Within transition-state theory on optB88-vdW//r2SCAN+rVV10, the reaction [C4H9O3P]H* + Hf(NMe2)4 → [C4H9O3P]Hf(NMe2)3* + HNMe2 (Hf(NMe2)4 = tetrakis(dimethylamido)hafnium) at a full inhibitor layer of butylphosphonic acid (bound by BuPO3H2 → PC4H10O3* + ½ H2; 4.8 per nm²) on bare Pt(111) (1.67 nm² cell, gas at 10 Pa) (remark: not checked against measurements; a chelated product may be lower; an upper limit; with estimated vibrations) is found to have an Arrhenius activation energy for product desorption into the gas phase at 250 °C of 0.74 eV and a log10 k in s⁻¹ for the product desorption step at 250 °C of 10.3. The reaction C2F3O2* → CF3* + CO2 at a full inhibitor layer of CF3COOH (bound by CF3COOH → C2O2F3* + ½ H2; 5.6 per nm²) on bare (100) face of TiN (1.78 nm² cell) was studied in transition-state theory on optB88-vdW//r2SCAN+rVV10 (remark: r2SCAN+rVV10 missed its lab check on layers' densities and losses; with estimated vibrations), where its Arrhenius activation energy for product desorption into the gas phase at 250 °C equals 0.40 eV and its log10 k in s⁻¹ for the product desorption step at 250 °C equals 12.3. Within transition-state theory on r2SCAN+rVV10, the reaction Ru(dmbd)(CO)3 → Ru(dmbd)(CO)2* + CO (Ru(dmbd)(CO)3 = tricarbonyl(2,3-dimethylbutadiene)ruthenium) on Si(100)-(2×1), with one OH and one H on each dimer, and every OH on the same side of the row (1.18 nm² cell, gas at 10 Pa) (remark: not checked against measurements; with estimated vibrations) is found to have an Arrhenius activation energy for product desorption into the gas phase at 250 °C of 0.09 eV, a log10 of the prefactor of desorption of the gaseous product in s⁻¹ at 250 °C of 13.3 and a log10 k in s⁻¹ for the product desorption step at 250 °C of 12.4. Within transition-state theory on r2SCAN+rVV10, the reaction O-H* + Zr(NMe2)4 → O-Zr(NMe2)3* + HNMe2 (Zr(NMe2)4 = tetrakis(dimethylamido)zirconium) on disordered RuO$_2$ layer on Ru(0001), with 3.8 OH per nm² (a model of ruthenium's native oxide) (1.57 nm² cell, gas at 10 Pa) (remark: not checked against measurements; one patch of a glass that a learned potential made) is found to have an Arrhenius activation energy for product desorption into the gas phase at 250 °C of 1.37 eV, a log10 of the prefactor of desorption of the gaseous product in s⁻¹ at 250 °C of 17.9 and a log10 k in s⁻¹ for the product desorption step at 250 °C of 4.7. Within transition-state theory on optB88-vdW//r2SCAN+rVV10, the reaction Ru(tmm)(CO)3 → C7H5O3Ru* + H* (by C-H scission, and then H2O leaves to the gas; Ru(tmm)(CO)3 = tricarbonyl(trimethylenemethane)ruthenium) at a full inhibitor layer of (dimethylamino)trimethylsilane (bound by SiMe3(NMe2) + H* → SiC3H9* + C2H7N; 2.8 per nm²) on (0001) surface of wurtzite CoO bearing 5.7 bridging OH groups per square nanometre, representing cobalt native oxide (1.40 nm² cell, gas at 10 Pa) (remark: not checked against measurements; this method nearly closes the oxide's gap; with estimated vibrations) is found to have an Arrhenius activation energy for product desorption into the gas phase at 250 °C of 1.15 eV and a log10 k in s⁻¹ for the product desorption step at 250 °C of 5.7. Within transition-state theory on r2SCAN+rVV10, the reaction C8H17S* + H2 → OctSH + H* at a full inhibitor layer of 1-octanethiol (bound by OctSH → C8H17S* + ½ H2; 5.9 per nm²) on clean Mo(110) surface (1.54 nm² cell, gas at 10 Pa) (remark: this method missed its lab check on layers' densities and losses) is found to have an Arrhenius activation energy for product desorption into the gas phase at 250 °C of 2.57 eV, a log10 of the prefactor of desorption of the gaseous product in s⁻¹ at 250 °C of 21.3 and a log10 k in s⁻¹ for the product desorption step at 250 °C of -3.5. The reaction O-H* + Ru(EtCp)2 → O-Ru(EtCp)* + EtCpH (Ru(EtCp)2 = bis(ethylcyclopentadienyl)ruthenium) at a full inhibitor layer of (tert-butyl)(dimethylamino)dimethylsilane (bound by SiMe2(tBu)(NMe2) + H* → SiC6H15* + C2H7N; 2.1 per nm²), less one molecule per cell, on amorphous SiO2 with 4.1 OH per nm² (1.45 nm² cell, gas at 10 Pa) was studied in transition-state theory on r2SCAN+rVV10 (remark: not checked against measurements; one patch of a glass that a learned potential made; the slab has a lower form; with estimated vibrations), where its Arrhenius activation energy for product desorption into the gas phase at 250 °C equals 0.95 eV, its log10 of the prefactor of desorption of the gaseous product in s⁻¹ at 250 °C equals 20.5 and its log10 k in s⁻¹ for the product desorption step at 250 °C equals 11.3. The reaction O-H* + Hf(NEtMe)4 → O-Hf(NEtMe)3* + HNEtMe (Hf(NEtMe)4 = tetrakis(ethylmethylamido)hafnium) on (0001)-oriented wurtzite ZnO with a hydroxyl-terminated surface carrying 5.6 bridged OH groups/nm² (1.08 nm² cell, gas at 10 Pa) was studied in transition-state theory on r2SCAN+rVV10 (remark: not checked against measurements; other bonds change too; the polar slab has an unscreened field; with estimated vibrations), where its Arrhenius activation energy for product desorption into the gas phase at 250 °C equals 0.54 eV, its log10 of the prefactor of desorption of the gaseous product in s⁻¹ at 250 °C equals 16.0 and its log10 k in s⁻¹ for the product desorption step at 250 °C equals 10.8. The reaction Mo(NMe2)3* + H2 → MoH(NMe2)2* + HNMe2 on a-TiO$_2$ (4.1 OH/nm²) after the reaction O-H* + Mo(NMe2)4 → O-Mo(NMe2)3* + HNMe2 (1.46 nm² cell, gas at 10 Pa) was studied in transition-state theory on HSE06-D3(BJ)//r2SCAN+rVV10 (remark: not checked against measurements; its electronic state is in doubt; one patch of a glass that a learned potential made; the precursor's own reaction is doubtful), where its Arrhenius activation energy for product desorption into the gas phase at 250 °C equals 1.42 eV and its log10 k in s⁻¹ for the product desorption step at 250 °C equals 3.7. The reaction C6H5S* + H2 → PhSH + H* at a full inhibitor layer of benzenethiol (bound by PhSH → C6H5S* + ½ H2; 2.0 per nm²) on clean W(110) surface (1.48 nm² cell, gas at 10 Pa) was studied in transition-state theory on rev-vdW-DF2//r2SCAN+rVV10 (remark: r2SCAN+rVV10 missed its lab check on layers' densities and losses), where its Arrhenius activation energy for product desorption into the gas phase at 250 °C equals 2.48 eV and its log10 k in s⁻¹ for the product desorption step at 250 °C equals -5.1. The reaction N-H* + Ru(EtCp)2 → N-Ru(EtCp)* + EtCpH (Ru(EtCp)2 = bis(ethylcyclopentadienyl)ruthenium) on θ-TaN(0001) terminated by a full layer of NH at the next N sites (0.89 nm² cell, gas at 10 Pa) was studied in transition-state theory on r2SCAN+rVV10 (remark: not checked against measurements; its electronic state is in doubt), where its Arrhenius activation energy for product desorption into the gas phase at 250 °C equals 0.63 eV, its log10 of the prefactor of desorption of the gaseous product in s⁻¹ at 250 °C equals 17.0 and its log10 k in s⁻¹ for the product desorption step at 250 °C equals 11.0. The reaction N-H* + Cu(dmap)2 → N-Cu(dmap)* + Hdmap (Cu(dmap)2 = bis(1-dimethylamino-2-propoxo)copper) on amorphous Si$_3$N$_4$ surface with 4.3 NH$_2$ nm⁻² and 4.3 NH nm⁻² (2.33 nm² cell, gas at 10 Pa) was studied in transition-state theory on optB88-vdW//r2SCAN+rVV10 (remark: not checked against measurements; its edge-sharing tetrahedra may be unusually reactive; one patch of a glass that a learned potential made; the slab has a lower form), where its Arrhenius activation energy for product desorption into the gas phase at 250 °C equals 1.07 eV and its log10 k in s⁻¹ for the product desorption step at 250 °C equals 9.5.